Computed values

compound	space group	case	functional	remark	result
amorphous In-Zn mixed oxide with a molar In-to-Zn ratio of 1:2	-	Zn atom (bonded to 4 O at 1.90 to 2.05 Å), non-defective cell, melt-quench realization 5	HSE06 on r2SCAN geometries	such values missed their lab check; a learned potential made the glass	⁶⁷Zn quadrupolar coupling constant C_Q 26.5 MHz
monoclinic ZrO2	P21/c	N on O's site next to Y on Zr's site, charge +4, at a 3-fold site of O, C1 symmetry, local vibrational mode: the highest of 3, mainly a stretch of O-N	DFT-r2SCAN	its lab check passed, but had no case like this; the structure may be metastable in r2SCAN	ν_harm(¹⁵N) − ν_harm(¹⁴N) for isotopic substitution of the defect N -24.9 1/cm; ¹⁶O → ¹⁸O isotope shift of the harmonic frequency for an O atom 1.25 Å from the defect N atom -30.1 1/cm
a-InGaZnO (In:Ga:Zn = 1:1:2)	-	Zn atom (neighbours O at 1.90, 1.94 and 2.05 Å; H at 1.68 Å; nearest metal Zn at 2.74 Å; 1.68 Å from the defect) at an O vacancy holding two H (charge +2; as one H on metal and a hydroxyl; the missing O was bonded to 1 In, 1 Ga and 2 Zn; nearest metals Zn at 2.0 Å, Zn at 2.0 Å, In at 2.2 Å, Ga at 2.4 Å and Zn at 3.4 Å)	HSE06 ΔSCF on r2SCAN geometries	not checked against measurements; a learned potential made the glass; without the cell's charged background, about 0.2 eV higher per unit of positive charge	XPS chemical shift ΔEb of the Zn 2p level relative to its mean in the defect-free film 0.49 eV
amorphous Ga2O3	-	Ga atom (with a share of the trapped electrons; neighbours O at 1.93, 1.94 and 2.18 Å; nearest metal Ga at 2.45 Å; 2.33 Å from the defect) at an O vacancy (charge 0; the missing O was bonded to 3 Ga; nearest metals Ga at 2.1 Å, Ga at 2.1 Å, Ga at 2.3 Å, Ga at 3.0 Å and Ga at 3.2 Å)	HSE06 on r2SCAN geometries	such values missed their lab check; a learned potential made the glass	⁷¹Ga NMR quadrupolar coupling parameter C_Q 36.4 MHz; EFG asymmetry parameter η 0.75
alpha-Al2O3	R-3c	Zn on Al's site, net spin 1 μB at charge 0 and 0 μB at charge -1	DFT-r2SCAN	from an extrapolated curve; such values missed their lab check	energy released on relaxing charge state 0 from the equilibrium geometry of charge state -1 to its own 0.67 eV; Huang–Rhys factor for lattice relaxation after the charge-state change -1 → 0, evaluated in charge state 0 9.6
Zn2SnO4 (P4122) with Ce on 12.5% of the Sn sites (1.5×10²¹ cm⁻³)	-	periodic array of neutral dopants, at the undoped r2SCAN lattice, no spin-orbit coupling	TASK on r2SCAN geometries	not checked against measurements	impurity potential seen by electrons 1.69 eV from EC at a crystal momentum transfer of 0.81 Å⁻¹ (rms matrix element × V_cell) 48 eV Å³
am-HfO2 with a surface OH concentration of 6.7 per nm²	-	surface Hf atom (bonded to 6 O, and to F of the adsorbate; 3.1 Å below the adsorbate-free surface's top heavy atom) beside reacted CF2 (turned into CHF2 (with H from the slab, on Hf and O)), 0.84 nm⁻² coverage	r2SCAN ΔSCF on r2SCAN+rVV10 geometries	its lab check passed, but had no case like this; one small patch, and a learned potential made the glass; other products may be lower; less sure for a transition metal in a compound	binding energy offset of the hafnium 4f7/2 photoemission peak from the substrate's own peak 0.62 eV; initial-state component of the Hf 4f7/2 binding energy shift with respect to the substrate line 0.49 eV; final-state term of ΔEB(Hf 4f7/2) relative to the substrate peak 0.13 eV
adsorbed CH3CC → adsorbed CH2CC + adsorbed H on θ-CuAl2(101) with Al/Cu termination	-	-	RPBE//rev-vdW-DF2	not checked against measurements	energy of reaction with all species adsorbed separately 0.22 eV